First-principles data

crystal	symmetry	system	method	result
SnBaGe	No. 13	-	vdW-DF2	electronic density of states near the Fermi level (within about 0.4 eV) 0.169 states/eV per atom
TiHf3Se4Te4	No. 156	Bi substitutional on Se (Bi_{Se}) (site 3 of 4), sublattice concentration 1/12	optB88-vdW	electronic density of states near the Fermi level (within about 0.4 eV) 0.401 states/eV per atom
BiAg3Te4	No. 12	-	MS-PBEl	electronic density of states near the Fermi level (within about 0.4 eV) 0.407 states/eV per atom
γ-molybdenum monocarbide	No. 187	-	BEEF-vdW	electronic density of states near the Fermi level (within about 0.4 eV) 0.237 states/eV per atom
Ni4TiHf2Si4	No. 71	neutral Si monovacancy (V_{Si}) (next to 2 Hf, 6 Ni and 1 Ti), 33 atoms per supercell	HSE12	electronic density of states near the Fermi level (within about 0.4 eV) 0.267 states/eV per atom
Os3Pu5	No. 15	-	AM05	electronic density of states near the Fermi level (within about 0.4 eV) 2.951 states/eV per atom; electron spin polarization in an energy window around EF 76.34 %; largest on-site spin moment 4.852 μB
Mo5Nb6Ge	No. 71	-	r2SCAN+SOC	electronic density of states near the Fermi level (within about 0.4 eV) 0.586 states/eV per atom
BaCa2LaNi	P4/mmm	-	r2SCAN+SOC	electronic density of states near the Fermi level (within about 0.4 eV) 0.893 states/eV per atom
Al2CuPt2Ru	No. 115	neutral Al self-interstitial (Al_{i}), 24 atoms per supercell	HSE12s	electronic density of states near the Fermi level (within about 0.4 eV) 0.386 states/eV per atom
Ir3Ru3V2	No. 187	-	optB88-vdW	electronic density of states near the Fermi level (within about 0.4 eV) 1.067 states/eV per atom
Pt2WTiSi4	No. 123	neutral Ti antisite on the Pt site (Ti_{Pt}) (next to 2 Pt, 8 Si and 4 W), 32 atoms per supercell	DFT-r2SCAN	electronic density of states near the Fermi level (within about 0.4 eV) 0.517 states/eV per atom
CdAs4	No. 14	-	HISS	electronic density of states near the Fermi level (within about 0.4 eV) 0.017 states/eV per atom
Nb13Ti3	No. 38	Hf substitutional on Ti (Hf_{Ti}) (next to 12 Nb and 2 Ti), sublattice concentration 1/6	DFT-PBEsol	electronic density of states near the Fermi level (within about 0.4 eV) 1.468 states/eV per atom
Al2In6N5P3	No. 8	neutral In monovacancy (V_{In}) (site 6 of 6), 32 atoms per supercell	DFT (LDA)	electronic density of states near the Fermi level (within about 0.4 eV) 0.343 states/eV per atom
In5Se8	No. 119	neutral In antisite on the Se site (In_{Se}) (3-fold site), 26 atoms per supercell	DFT-PBEsol	electronic density of states near the Fermi level (within about 0.4 eV) 0.174 states/eV per atom
A15 W3Si	Pm-3n	-	HISS	electronic density of states near the Fermi level (within about 0.4 eV) 0.338 states/eV per atom